DFT results

Within r²SCAN, an isolated Y solute atom in ScTi2N3 (space group Immm) is found to have a solution enthalpy ΔH_sol of yttrium of -1.74 eV, an enthalpy of solution of Y at saturation of 1.14 eV and an Y impurity relaxation volume Ω_rel of 10.0 Å³.
Mn4Ni8Ga3Ge (space group R-3m) was studied in r²SCAN, where its E_f equals -0.36 eV per atom.